r2SCAN predicts that an In atom (bonded to 6 O; to 5 O without the defect; 3.71 Å from the defect) at an O vacancy (charge +2; the missing O was bonded to 2 Ga and 1 Zn; nearest metals Ga at 2.1 Å, Zn at 2.2 Å, Ga at 2.6 Å, Zn at 3.0 Å and In at 3.2 Å) in amorphous InGaZnO$_{4}$ (remark: such values missed their lab check, which had only other elements; a learned potential made the glass) has an indium-115 quadrupolar coupling C_Q of 265 MHz and an asymmetry parameter of the nuclear quadrupole interaction of 0.87.